Simulation summary

[MACE-MPA-0 (machine-learned potential)] Mg2CdZnO4 (I-42m) (remark: without LO-TO splitting): highest Γ-point phonon frequency = 486 1/cm